Within r2SCAN+U, triclinic CrV5P6O24 (space group P1) is found to have an elastic constant (C11) of 255 GPa, an elastic constant (C12) of 113 GPa, an elastic constant (C13) of 115 GPa, an elastic constant (C22) of 234 GPa, an elastic constant (C23) of 139 GPa and an elastic constant (C33) of 239 GPa.

Within r2SCAN meta-GGA, monoclinic In2KCs3Br6 (space group C2/m) is found to have a r2SCAN gap without the coupling of 3.26 eV.

Within r2SCAN meta-GGA, orthorhombic Au8Sr3 (space group Immm) is found to have an interband ε2 (0.5 eV) of 67, an interband ε2 (0.75 eV) of 37, an interband ε2 (1 eV) of 23, an interband ε2 (1.25 eV) of 20, an interband ε2 (1.5 eV) of 19 and an interband ε2 (2 eV) of 8.8.

Within r2SCAN+U, monoclinic NpMg2Na3O6 (space group C2/m) is found to have a site moments (Np) of 1.85 μB.

orthorhombic CaAs2 (space group Pnma) was studied in r2SCAN meta-GGA, where its electrons per atom (filled shells, As 4s) equals 1.8, its band centre from the Fermi level (filled shells, As 4s) equals -11.31 eV, its electrons per atom (filled shells, As 4p) equals 3.8 and its band centre from the Fermi level (filled shells, As 4p) equals -3.49 eV.

Within r2SCAN meta-GGA, tetragonal PtOsZr2Sb2 (space group I-42d) is found to have a volume of 21 Å³ per atom.

triclinic KNi3AlSi3O12H2 (space group P1) was studied in HSE06 hybrid DFT, where its calculated band gap equals 4.6 eV.

orthorhombic Na2HoWO8P (space group Ibca) was studied in r2SCAN meta-GGA, where its hole mass (along b) equals 9.2 m_e, its hole mass (along a) equals 10 m_e and its hole mass (along c) equals 25 m_e.

orthorhombic GaNbTi2 (space group Cmcm) was studied in r2SCAN meta-GGA, where its calculated band gap equals 0.0 eV.

hexagonal BaH6F8 (space group P-62c) was studied in r2SCAN shifted to the HSE06 gap, where its refractive index at long wavelengths equals 1.37, its electronic permittivity equals 1.89, its refractive index at 589 nm equals 1.38, its birefringence at long wavelengths equals 0.004, its birefringence at 589 nm equals 0.004 and its Abbe number equals 120.

Within r2SCAN meta-GGA, monoclinic GaInZnMg2 (space group P21/m) is found to have a permittivity at 633 nm (ε1) of -21 and a permittivity at 633 nm (ε2) of 31.

Within r2SCAN+rVV10, orthorhombic CdK2Cl3F (space group Immm) is found to have an electron mass (along b) of 0.39 m_e, an electron mass (along a) of 0.52 m_e and an electron mass (along c) of 0.59 m_e.

Within r2SCAN meta-GGA, rhombohedral GaCuNiLa (space group R3m) is found to have a reflectance (450 nm) of 49 %, a reflectance (550 nm) of 52 %, a reflectance (633 nm) of 59 % and a reflectance (650 nm) of 58 %.

Within r2SCAN meta-GGA, orthorhombic Pd3CaSb (space group Imma) is found to have a field gradient Vzz (Ca) of 1.55 ×10²¹ V/m², a field gradient's asymmetry (Ca) of 0.84, a quadrupole coupling size (Ca) of 1.53 MHz, a highest NQR line (Ca) of 0.304 MHz, a field gradient Vzz (Sb) of 12.4 ×10²¹ V/m² and a field gradient's asymmetry (Sb) of 0.17.

CeYbSe3 (space group Cmcm) was studied in r2SCAN+rVV10, where its mean Bader basin volume (Ce) equals 20.4 Å³, its mean Bader basin volume (Yb) equals 15.3 Å³ and its mean Bader basin volume (Se) equals 31.7 Å³.

monoclinic KCoFeP2O8 (space group P21/c) was studied in r2SCAN+U, where its mean Bader charge (K) equals 0.90 e, its mean Bader charge (Co) equals 1.47 e, its mean Bader charge (Fe) equals 2.00 e, its mean Bader charge (P) equals 3.88 e and its mean Bader charge (O) equals -1.52 e.

rhombohedral RaSeF6 (space group R-3m) was studied in r2SCAN meta-GGA, where its nearest neighbours (Se–F) equals 1.94 Å and its nearest neighbours (Ra–F) equals 2.87 Å.

Within r2SCAN meta-GGA, orthorhombic AuPd5Ti6 (space group Immm) is found to have a log moment slope with log volume of 1.08 and a hydrostatic bulk modulus of 161 GPa.

SrCaAuAl (space group Amm2) was studied in r2SCAN meta-GGA, where its elastic constant (C11) equals 54.0 GPa, its elastic constant (C12) equals 28.5 GPa, its elastic constant (C13) equals 24.7 GPa, its elastic constant (C22) equals 37.5 GPa, its elastic constant (C23) equals 33.1 GPa and its elastic constant (C33) equals 43.7 GPa.

Within r2SCAN+rVV10, monoclinic C3H3CsN2O3S (space group P21/c) is found to have a mean Bader basin volume (Cs) of 35.6 Å³, a mean Bader basin volume (C) of 10.4 Å³, a mean Bader basin volume (O) of 18.0 Å³, a mean Bader basin volume (N) of 14.2 Å³, a mean Bader basin volume (H) of 4.4 Å³ and a mean Bader basin volume (S) of 5.1 Å³.

orthorhombic AlPt2Sc (space group Pmmm) was studied in r2SCAN meta-GGA, where its field gradient Vzz (Sc) equals 2.94 ×10²¹ V/m², its field gradient's asymmetry (Sc) equals 0.80, its quadrupole coupling size (Sc) equals 15.6 MHz, its highest NQR line (Sc) equals 3.12 MHz, its field gradient Vzz (Al) equals -0.15 ×10²¹ V/m² and its field gradient's asymmetry (Al) equals 0.79.

BaPdSb (space group I41md) was studied in r2SCAN+rVV10, where its shear modulus equals 24.9 GPa, its Young's modulus equals 65.7 GPa, its Poisson ratio equals 0.32, its density equals 6.94 g/cm³, its hydrostatic bulk modulus equals 59.5 GPa and its universal anisotropy index equals 0.09.

hexagonal PbCuTm (space group P63mc) was studied in r2SCAN meta-GGA, where its interband ε2 (3 eV) equals 14 and its interband ε2 (5 eV) equals 9.6.

C11H14ClN3O3S (space group P-1) was studied in r2SCAN+rVV10, where its volume equals 10 Å³ per atom.